Computed values

cubic O3Y2 (Ia-3), interstitial Ta, lowest-energy state along the hop path | PBEsol (remark: the supercell may bias an open shell's anisotropy; not checked against measurements) | lowest of the three principal elastic dipole components, charge +2, Fermi level pinned to the VBM (positive = lattice dilation): 10.7 eV | elastic dipole P_mid (intermediate eigenvalue, positive for outward expansion of the crystal), charge +2, E_F = VBM: 10.7 eV | maximum principal elastic dipole, charge +2, E_F − E_VBM = 0 (positive for expansion): 15.5 eV
polar orthorhombic HfO2 (Pca2_1), Sc atom occupying a Hf lattice site paired with a Ta atom occupying a Hf lattice site, most stable configuration of each charge state | HSE06 (remark: the supercell may bias an open shell's anisotropy; not checked against measurements) | lowest of the three principal elastic dipole components, charge -1, Fermi level pinned to the VBM (positive = lattice dilation): -3.7 eV | elastic dipole P_mid (intermediate eigenvalue, positive for outward expansion of the crystal), charge -1, E_F = VBM: 0.4 eV | maximum principal elastic dipole, charge -1, E_F − E_VBM = 0 (positive for expansion): 2.0 eV
α-Al2O3 (R-3c), C on O's site next to Y on Al's site, in its lowest form at each charge | r2SCAN (remark: the supercell may bias an open shell's anisotropy; not checked against measurements) | lowest of the three principal elastic dipole components, charge -1, Fermi level pinned to the VBM (positive = lattice dilation): 19.5 eV | elastic dipole P_mid (intermediate eigenvalue, positive for outward expansion of the crystal), charge -1, E_F = VBM: 37.2 eV | maximum principal elastic dipole, charge -1, E_F − E_VBM = 0 (positive for expansion): 40.8 eV
tetragonal rutile O2Sn, Ir atom occupying a Sn lattice site, most stable configuration of each charge state | HSE06 (remark: the supercell may bias an open shell's anisotropy; not checked against measurements) | P_min (q = 0), lowest principal value of the elastic dipole tensor P_ij (P > 0 for expansion): -6.3 eV | intermediate principal elastic dipole component, charge 0 (sign convention: positive = expansive): -4.9 eV | elastic dipole tensor, max. principal value (q = 0, > 0 for expansion): -3.6 eV
HfO4Si (I4_1/amd), Si antisite on the Hf site paired with a Si antisite on the Hf site, most stable configuration of each charge state | DD-r²SCAN (remark: the supercell may bias an open shell's anisotropy; not checked against measurements) | lowest of the three principal elastic dipole components, charge +1, Fermi level pinned to the VBM (positive = lattice dilation): 7.3 eV | elastic dipole P_mid (intermediate eigenvalue, positive for outward expansion of the crystal), charge +1, E_F = VBM: 13.7 eV | maximum principal elastic dipole, charge +1, E_F − E_VBM = 0 (positive for expansion): 25.2 eV
rhombohedral AlLaO3 (R-3c), Ca atom occupying a La lattice site paired with a Ca atom occupying a La lattice site, most stable configuration of each charge state | HSE06 (remark: rough, as the host's stress is far from linear; the supercell may bias an open shell's anisotropy; not checked against measurements) | lowest of the three principal elastic dipole components, charge -1, Fermi level pinned to the VBM (positive = lattice dilation): -10.8 eV | elastic dipole P_mid (intermediate eigenvalue, positive for outward expansion of the crystal), charge -1, E_F = VBM: -2.7 eV | maximum principal elastic dipole, charge -1, E_F − E_VBM = 0 (positive for expansion): -0.1 eV
zircon-type O4SiZr, interstitial Au, lowest-energy state along the hop path | HSE06 (remark: a rival form or path lies close; not checked against measurements) | lowest of the three principal elastic dipole components, charge -1, Fermi level pinned to the VBM (positive = lattice dilation): 16.3 eV | elastic dipole P_mid (intermediate eigenvalue, positive for outward expansion of the crystal), charge -1, E_F = VBM: 22.0 eV | maximum principal elastic dipole, charge -1, E_F − E_VBM = 0 (positive for expansion): 25.7 eV
4H-CSi (P6_3mc), Ge atom occupying a Si lattice site paired with a missing C atom, most stable configuration of each charge state | HSE06 (remark: not checked against measurements) | lowest of the three principal elastic dipole components, charge +2, Fermi level pinned to the VBM (positive = lattice dilation): -1.1 eV | elastic dipole P_mid (intermediate eigenvalue, positive for outward expansion of the crystal), charge +2, E_F = VBM: 3.0 eV | maximum principal elastic dipole, charge +2, E_F − E_VBM = 0 (positive for expansion): 6.2 eV
beta-Ga2O3 (C2/m), Al on Ga's site next to Mg on Ga's site, in its lowest form at each charge | HSE06 (remark: the supercell may bias an open shell's anisotropy; not checked against measurements) | P_min (q = 0), lowest principal value of the elastic dipole tensor P_ij (P > 0 for expansion): -0.4 eV | intermediate principal elastic dipole component, charge 0 (sign convention: positive = expansive): 0.8 eV | elastic dipole tensor, max. principal value (q = 0, > 0 for expansion): 1.4 eV
cubic O3Sc2 (Ia-3), interstitial Co, lowest-energy state along the hop path | HSE06 (remark: the supercell may bias an open shell's anisotropy; not checked against measurements) | lowest of the three principal elastic dipole components, charge +1, Fermi level pinned to the VBM (positive = lattice dilation): 6.7 eV | elastic dipole P_mid (intermediate eigenvalue, positive for outward expansion of the crystal), charge +1, E_F = VBM: 6.7 eV | maximum principal elastic dipole, charge +1, E_F − E_VBM = 0 (positive for expansion): 7.6 eV
hexagonal La2O3 (P-3m1), Ge on La's site next to Ge on La's site, in its lowest form at each charge | HSE06 (remark: the pair may not be bound; not checked against measurements) | lowest of the three principal elastic dipole components, charge +2, Fermi level pinned to the VBM (positive = lattice dilation): -23.5 eV | elastic dipole P_mid (intermediate eigenvalue, positive for outward expansion of the crystal), charge +2, E_F = VBM: -2.3 eV | maximum principal elastic dipole, charge +2, E_F − E_VBM = 0 (positive for expansion): 6.6 eV
wurtzite AlN (P6_3mc), Hf atom occupying an Al lattice site paired with an Y atom occupying an Al lattice site, most stable configuration of each charge state | DD-r²SCAN (remark: not checked against measurements) | P_min (q = 0), lowest principal value of the elastic dipole tensor P_ij (P > 0 for expansion): 26.9 eV | intermediate principal elastic dipole component, charge 0 (sign convention: positive = expansive): 31.8 eV | elastic dipole tensor, max. principal value (q = 0, > 0 for expansion): 34.2 eV
cubic CdTe, cadmium–tellurium divacancy, most stable configuration of each charge state | DD-r²SCAN (remark: not checked against measurements) | lowest of the three principal elastic dipole components, charge +2, Fermi level pinned to the VBM (positive = lattice dilation): 4.0 eV | elastic dipole P_mid (intermediate eigenvalue, positive for outward expansion of the crystal), charge +2, E_F = VBM: 6.5 eV | maximum principal elastic dipole, charge +2, E_F − E_VBM = 0 (positive for expansion): 9.6 eV
diamond-cubic Ge (Fd-3m), substitutional S dopant paired with interstitial O, most stable configuration of each charge state | DD-r²SCAN | lowest of the three principal elastic dipole components, charge +2, Fermi level pinned to the VBM (positive = lattice dilation): 3.2 eV | elastic dipole P_mid (intermediate eigenvalue, positive for outward expansion of the crystal), charge +2, E_F = VBM: 4.8 eV | maximum principal elastic dipole, charge +2, E_F − E_VBM = 0 (positive for expansion): 14.9 eV
baddeleyite (O2Zr), Si atom occupying a Zr lattice site paired with a Ti atom occupying a Zr lattice site, most stable configuration of each charge state | DD-r²SCAN (remark: the supercell may bias an open shell's anisotropy; not checked against measurements) | lowest of the three principal elastic dipole components, charge -1, Fermi level pinned to the VBM (positive = lattice dilation): -10.5 eV | elastic dipole P_mid (intermediate eigenvalue, positive for outward expansion of the crystal), charge -1, E_F = VBM: -1.0 eV | maximum principal elastic dipole, charge -1, E_F − E_VBM = 0 (positive for expansion): 6.3 eV
β-N4Si3, Fe atom occupying a Si lattice site, most stable configuration of each charge state | DD-r²SCAN (remark: the supercell may bias an open shell's anisotropy; not checked against measurements) | lowest of the three principal elastic dipole components, charge -2, Fermi level pinned to the VBM (positive = lattice dilation): 12.8 eV | elastic dipole P_mid (intermediate eigenvalue, positive for outward expansion of the crystal), charge -2, E_F = VBM: 18.7 eV | maximum principal elastic dipole, charge -2, E_F − E_VBM = 0 (positive for expansion): 22.1 eV
rock-salt NZr (Fm-3m), Pt atom occupying a Zr lattice site paired with a missing Zr atom, lowest-energy state along the hop path | RPBE (remark: not checked against measurements) | lowest principal elastic dipole moment (positive sign: defect expands the lattice): 5.1 eV | P_2, elastic dipole tensor eigenvalue with P_1 ≤ P_2 ≤ P_3 (positive for expansion): 5.2 eV | P_1 (elastic dipole principal values ordered P_1 ≥ P_2 ≥ P_3, positive for dilatation of the crystal): 5.2 eV
cubic AsB (F-43m), Mn atom occupying a B lattice site, most stable configuration of each charge state | DD-r²SCAN (remark: not checked against measurements) | lowest of the three principal elastic dipole components, charge +1, Fermi level pinned to the VBM (positive = lattice dilation): 11.0 eV | elastic dipole P_mid (intermediate eigenvalue, positive for outward expansion of the crystal), charge +1, E_F = VBM: 11.5 eV | maximum principal elastic dipole, charge +1, E_F − E_VBM = 0 (positive for expansion): 21.4 eV
cubic diamond (C), substitutional Al dopant paired with the C self-interstitial, most stable configuration of each charge state | HSE06 | lowest of the three principal elastic dipole components, charge -2, Fermi level pinned to the VBM (positive = lattice dilation): 35.1 eV | elastic dipole P_mid (intermediate eigenvalue, positive for outward expansion of the crystal), charge -2, E_F = VBM: 47.3 eV | maximum principal elastic dipole, charge -2, E_F − E_VBM = 0 (positive for expansion): 97.8 eV
diamond cubic Si (Fd-3m), Au on Si's site next to B on Si's site, in its lowest form at each charge | r2SCAN (remark: the spin is unsure) | P_min (q = 0), lowest principal value of the elastic dipole tensor P_ij (P > 0 for expansion): -14.4 eV | intermediate principal elastic dipole component, charge 0 (sign convention: positive = expansive): -14.0 eV | elastic dipole tensor, max. principal value (q = 0, > 0 for expansion): 0.4 eV
zinc-blende GaAs (F-43m), N on As's site next to Si on Ga's site, in its lowest form at each charge | HSE06 (remark: the pair may not be bound) | lowest of the three principal elastic dipole components, charge +1, Fermi level pinned to the VBM (positive = lattice dilation): -16.3 eV | elastic dipole P_mid (intermediate eigenvalue, positive for outward expansion of the crystal), charge +1, E_F = VBM: -14.2 eV | maximum principal elastic dipole, charge +1, E_F − E_VBM = 0 (positive for expansion): -14.2 eV
alpha-quartz SiO2 (P3221), C on O's site next to Ga on Si's site, in its lowest form at each charge | r2SCAN (remark: the supercell may bias an open shell's anisotropy; not checked against measurements) | P_min (q = 0), lowest principal value of the elastic dipole tensor P_ij (P > 0 for expansion): -13.1 eV | intermediate principal elastic dipole component, charge 0 (sign convention: positive = expansive): 0.6 eV | elastic dipole tensor, max. principal value (q = 0, > 0 for expansion): 16.0 eV
wurtzite GaN, Os atom occupying a Ga lattice site, most stable configuration of each charge state | r2SCAN (remark: not checked against measurements) | lowest of the three principal elastic dipole components, charge +1, Fermi level pinned to the VBM (positive = lattice dilation): 1.7 eV | elastic dipole P_mid (intermediate eigenvalue, positive for outward expansion of the crystal), charge +1, E_F = VBM: 6.8 eV | maximum principal elastic dipole, charge +1, E_F − E_VBM = 0 (positive for expansion): 6.8 eV
rutile GeO2 (P42/mnm), Sb on Ge's site next to a vacancy of Ge, in its lowest form at each charge | HSE06 (remark: not checked against measurements) | lowest of the three principal elastic dipole components, charge -3, Fermi level pinned to the VBM (positive = lattice dilation): 14.5 eV | elastic dipole P_mid (intermediate eigenvalue, positive for outward expansion of the crystal), charge -3, E_F = VBM: 19.4 eV | maximum principal elastic dipole, charge -3, E_F − E_VBM = 0 (positive for expansion): 25.4 eV